First-principles data

With DFT (r2SCAN), we obtain for tetragonal Ba4F4Na4SSe3 (space group I4mm) a BaNaSeF–BaNaSF mixing energy (P4/nmm endmembers as reference) of 2.197 meV/atom.